Calculated properties

r2SCAN+rVV10 gives orthorhombic CaZrO3(001) with a 3C-Ag(110) overlayer, fit 2 a shortest distance across the interface of 2.23 Å and an interface dipole Δ of 0.520 eV. r2SCAN+rVV10 with HSE06 band edges predicts that tetragonal TiAl3(001) on top of orthorhombic SrBi2Ta2O9(100) (remark: this method failed a lab check: a barrier's change between two metals on one substrate) has a φ_Bn of 0.676 eV and a φ_Bp of 3.06 eV. r2SCAN+rVV10 predicts that Cu(001) on top of TaN-terminated tungsten carbide-structured TaN(10−11) has a separation work of 2.79 J/m², a work of adhesion W_ad (at most 2γ_metal) of 2.79 J/m², a wetting angle θ of 67.6 degrees and an interfacial distance of 2.00 Å. r2SCAN+rVV10 gives tetragonal Hf2Ge(112) with a B2 HoHg(111) overlayer an ideal work of separation (W_sep) of 3.15 J/m², a shortest distance across the interface of 2.74 Å and a contact potential difference (CPD) of -0.871 eV. r2SCAN+rVV10 predicts that rhombohedral NaN3(01-12) with a cubic NaBr(100) overlayer has an ideal work of separation (W_sep) of 0.242 J/m², a shortest distance across the interface of 2.60 Å and an interface dipole Δ of 0.584 eV. r2SCAN+rVV10 gives cubic Si(111) with a NaCl-type TmN(100) overlayer, fit 2 a shortest distance across the interface of 1.81 Å. r2SCAN+rVV10 predicts that cubic Li2Se(110) with a bixbyite Lu2O3(110) overlayer has an ideal work of separation (W_sep) of 1.03 J/m², a shortest distance across the interface of 1.85 Å and an interface dipole Δ of -1.52 eV. r2SCAN+rVV10 predicts that R-3m MgCN2(01-12) on Pnma Ca2SiO4(100) has an ideal work of separation (W_sep) of 1.06 J/m², a shortest distance across the interface of 2.15 Å and an interface dipole Δ of 2.21 eV.